| compound | symmetry | theory | remark | result |
|---|---|---|---|---|
| BiNiHf | Pmma, no. 51 | DFT (r2SCAN) | - | second-highest principal plasma energy divided by the highest 0.54; fraction of incident solar radiation absorbed by a flat surface 45 %; visible light transmittance of a film 200 nm thick 0.00 %; localized surface plasmon resonance quality factor −ε$_{1}$/ε$_{2}$ at 555 nm 0.00; reflectance at 555 nm 46 %; reflectance difference between polarizations at 555 nm 11 points |
| Sn$_{3}$CoFe$_{2}$ | Cmmm, no. 65 | DFT (r2SCAN) | - | second-highest principal plasma energy divided by the highest 0.90; fraction of incident solar radiation absorbed by a flat surface 38 %; visible light transmittance of a film 200 nm thick 0.00 %; localized surface plasmon resonance quality factor −ε$_{1}$/ε$_{2}$ at 555 nm 0.16; reflectance at 555 nm 52 %; reflectance difference between polarizations at 555 nm 15 points |
| ZnNa$_{2}$Ge | Cmcm, no. 63 | DFT (r2SCAN) | only rough, in a semimetal | second-highest principal plasma energy divided by the highest 0.74 |
| Ga$_{6}$Co$_{5}$Mn | Immm, no. 71 | DFT (r2SCAN) | - | second-highest principal plasma energy divided by the highest 0.61; fraction of incident solar radiation absorbed by a flat surface 48 %; visible light transmittance of a film 200 nm thick 0.00 %; localized surface plasmon resonance quality factor −ε$_{1}$/ε$_{2}$ at 555 nm 0.00; reflectance at 555 nm 48 %; reflectance difference between polarizations at 555 nm 6 points |
| La4Ge2Bi | I-42d | DFT (r2SCAN) | - | second-highest principal plasma energy divided by the highest 0.68; fraction of incident solar radiation absorbed by a flat surface 55 %; visible light transmittance of a film 10 nm thick 32 %; localized surface plasmon resonance quality factor −ε$_{1}$/ε$_{2}$ at 633 nm 0.00; reflectance at 633 nm 41 %; reflectance difference between polarizations at 633 nm 1 points |
| Cd$_{8}$Li$_{3}$ | R$\bar{3}$m, no. 166 | r2SCAN+rVV10 | - | second-highest principal plasma energy divided by the highest 1; fraction of incident solar radiation absorbed by a flat surface 24 %; visible light transmittance of a film 10 nm thick 15 %; localized surface plasmon resonance quality factor −ε$_{1}$/ε$_{2}$ at 633 nm 0.38; reflectance at 633 nm 67 %; reflectance difference between polarizations at 633 nm 0 points |
| Sn$_{4}$Rh$_{6}$B | P6$_{3}$/mmc, no. 194 | DFT (r2SCAN) | - | second-highest principal plasma energy divided by the highest 0.59; fraction of incident solar radiation absorbed by a flat surface 43 %; visible light transmittance of a film 10 nm thick 20 %; localized surface plasmon resonance quality factor −ε$_{1}$/ε$_{2}$ at 633 nm 0.00; reflectance at 633 nm 61 %; reflectance difference between polarizations at 633 nm 18 points |
| Ni$_{4}$ScP$_{3}$ | P4/mmm, no. 123 | DFT (r2SCAN) | - | second-highest principal plasma energy divided by the highest 1; fraction of incident solar radiation absorbed by a flat surface 46 %; visible light transmittance of a film 10 nm thick 30 %; localized surface plasmon resonance quality factor −ε$_{1}$/ε$_{2}$ at 633 nm 0.00; reflectance at 633 nm 43 %; reflectance difference between polarizations at 633 nm 9 points |
| Sc$_{5}$SbTe$_{4}$ | R$\bar{3}$m, no. 166 | DFT (r2SCAN) | - | second-highest principal plasma energy divided by the highest 1; fraction of incident solar radiation absorbed by a flat surface 60 %; visible light transmittance of a film 10 nm thick 56 %; localized surface plasmon resonance quality factor −ε$_{1}$/ε$_{2}$ at 633 nm 0.00; reflectance at 633 nm 33 %; reflectance difference between polarizations at 633 nm 1 points |
| Co$_{4}$Fe$_{5}$ | I4/mmm, no. 139 | DFT (r2SCAN) | - | second-highest principal plasma energy divided by the highest 0.96; fraction of incident solar radiation absorbed by a flat surface 36 %; visible light transmittance of a film 10 nm thick 26 %; localized surface plasmon resonance quality factor −ε$_{1}$/ε$_{2}$ at 250 nm 1.07; reflectance at 250 nm 62 %; reflectance difference between polarizations at 250 nm 1 points |
| In$_{3}$Ba$_{12}$O$_{4}$ | Im$\bar{3}$, no. 204 | r2SCAN+rVV10 | - | second-highest principal plasma energy divided by the highest 1; fraction of incident solar radiation absorbed by a flat surface 58 %; visible light transmittance of a film 10 nm thick 45 %; localized surface plasmon resonance quality factor −ε$_{1}$/ε$_{2}$ at 633 nm 0.00; reflectance at 633 nm 37 %; reflectance difference between polarizations at 633 nm 0 points |
| La5IrSe4 | I4/mmm | DFT (r2SCAN) | - | second-highest principal plasma energy divided by the highest 1; fraction of incident solar radiation absorbed by a flat surface 57 %; visible light transmittance of a film 10 nm thick 61 %; localized surface plasmon resonance quality factor −ε$_{1}$/ε$_{2}$ at 633 nm 0.00; reflectance at 633 nm 22 %; reflectance difference between polarizations at 633 nm 13 points |
| titanium silicon carbide (Ti$_{3}$SiC$_{2}$) | P6$_{3}$/mmc, no. 194 | DFT (r2SCAN) | - | second-highest principal plasma energy divided by the highest 1; fraction of incident solar radiation absorbed by a flat surface 46 %; visible light transmittance of a film 10 nm thick 22 %; localized surface plasmon resonance quality factor −ε$_{1}$/ε$_{2}$ at 633 nm 0.00; reflectance at 633 nm 52 %; reflectance difference between polarizations at 633 nm 1 points |
| iron distannide (FeSn$_{2}$) | I4/mcm, no. 140 | DFT (r2SCAN) | - | second-highest principal plasma energy divided by the highest 1; fraction of incident solar radiation absorbed by a flat surface 37 %; visible light transmittance of a film 10 nm thick 9 %; localized surface plasmon resonance quality factor −ε$_{1}$/ε$_{2}$ at 633 nm 0.00; reflectance at 633 nm 63 %; reflectance difference between polarizations at 633 nm 1 points |
| mitrofanovite Pt$_{3}$Te$_{4}$ | - | r2SCAN+D4 | - | second-highest principal plasma energy divided by the highest 1; fraction of incident solar radiation absorbed by a flat surface 36 %; reflectance difference between polarizations at 1064 nm 5 points |
| Cr$_{4}$Cu$_{3}$Te$_{8}$ | Imm2, no. 44 | DFT (r2SCAN) | - | second-highest principal plasma energy divided by the highest 0.94; fraction of incident solar radiation absorbed by a flat surface 62 %; visible light transmittance of a film 10 nm thick 34 %; localized surface plasmon resonance quality factor −ε$_{1}$/ε$_{2}$ at 633 nm 0.00; reflectance at 633 nm 39 %; reflectance difference between polarizations at 633 nm 3 points |